HSE06 on r2SCAN geometries gives a Zn atom (bonded to 4 O; 3.31 Å from the defect) at an O vacancy holding one H (charge -1; as H on metal; the missing O was bonded to 1 In, 1 Ga and 2 Zn; nearest metals Zn at 1.6 Å, Zn at 1.9 Å, Ga at 2.2 Å, In at 2.6 Å and Ga at 3.0 Å) in amorphous InGaZnO<sub>4</sub> generated with a cooling rate of 3 K/ps (remark: such values missed their lab check; a learned potential made the glass; metals trap two of the electrons, and in HSE06 such forms are almost never as stable as charge +1; the sign means little, as η is near 1) a quadrupole coupling C_Q of ⁶⁷Zn of 25.7 MHz.